Computed values

* ordered Al0.25Ga0.75N (#215): PBEsol enthalpy of mixing ΔH_mix from the F-43m end members GaN and AlN 1.204 meV per atom
* CuAu-ordered Al0.5Ga0.5N: PW91 (remark: doubtful: it includes the strain energy of another functional's geometry) enthalpy of mixing ΔH_mix from the F-43m end members GaN and AlN 2.367 meV per atom